Crystal & Case & Method & Shortest bond from adsorbate B to surface As [Å] & Largest-magnitude change in B-Cl bond length on adsorption (signed) [Å] \\
\hline
BCl$_{3}$ adsorbed on As-S dimer-terminated GaAs(100)-(2×2) & molecular adsorption, coverage 0.78 nm⁻² & r2SCAN+rVV10 & 2.12 & 0.146 \\